In5GaP4Sb2 [Cm, monoclinic]
functional: HSE06
theoretical direct band gap: 0.468 eV

zircon-type BiVO4, +1.5% axial strain in the [001] direction
functional: r²SCAN
theoretical direct band gap: 2.833 eV